Simulation summary

BaNi$_2$Bi$_2$O$_8$ (No. 148) by DFT-r2SCAN (remark: doubtful: it includes the strain energy of another functional's geometry) → ΔE$_f$ -1.2 eV/atom
Cs4Na3LiSi2O8 (P1) by MACE-MPA-0 (machine-learned potential) → ΔE$_f$ -2.1 eV/atom
Au$_4$Ag (No. 166) by PET-OMat-S (machine-learned potential) → ΔE$_f$ 0.0 eV/atom
Cu$_3$TaSe$_2$S$_2$ (No. 35) by r²SCAN+rVV10 (remark: doubtful: it includes the strain energy of another functional's geometry) → ΔE$_f$ -0.7 eV/atom
ordered Hf$_{0.25}$Ti$_{0.75}$N (No. 221) by DFT-PBEsol → ΔE$_f$ -1.9 eV/atom
10H-plumbous iodide (No. 156), sheet, 1L by MACE-MPA-0+D3(BJ) (machine-learned potential) → ΔE$_f$ -0.9 eV/atom
MoRuNi (No. 12) by MACE-MPA-0 (machine-learned potential) → ΔE$_f$ 0.0 eV/atom
ordered Ga$_{0.5}$Al$_{0.5}$As (No. 156) by MACE-MPA-0+D3(BJ) (machine-learned potential) → ΔE$_f$ -0.4 eV/atom
BaSnGe$_2$ (No. 63) by DFT-PBE (remark: doubtful: it includes the strain energy of another functional's geometry) → ΔE$_f$ -0.4 eV/atom
Pt$_2$AgCu$_3$ (No. 38) by rev-vdW-DF2 (remark: doubtful: it includes the strain energy of another functional's geometry) → ΔE$_f$ 0.0 eV/atom
ScGaO3 (Cm) by DFT-PBE → ΔE$_f$ -2.6 eV/atom
ordered Mg$_{0.5}$Zn$_{0.5}$Al$_2$O$_4$ (No. 216) by DFT-PBEsol → ΔE$_f$ -2.9 eV/atom